First-principles data

## In2AlGaS4 (space group P1)
PET-OMAD-S (machine-learned potential) results
E_form: -0.7 eV/atom

## Bi3SbTe6 (space group R-3m), R-3m order with 17% unlike pairs
rev-vdW-DF2 results
E_form: -0.2 eV/atom